Within DFT (r2SCAN), TiTa2Ru5Al2 (110) [P4/mmm] (film thickness 8.7 Å) is found to have a calculated band gap of 0.00 eV.